Calculated properties

Formula	System	Functional	¹⁴N isotropic hyperfine coupling constant [MHz]	Nitrogen-14 anisotropic hyperfine parameter (A∥ − a)/2 [MHz]	¹⁴N NQCC [MHz]	Local spin population from Voronoi analysis [electrons]
wurtzite AlN	Ir replacing Al, charge -1, spin 3/2, about C3v symmetry, nucleus: N with 4 Al at 1.89 to 1.90 Å, 3.23 Å from the atom with the most spin	DD-PBE0 on HSE06 geometries	2.14	0.39	-0.06	0.024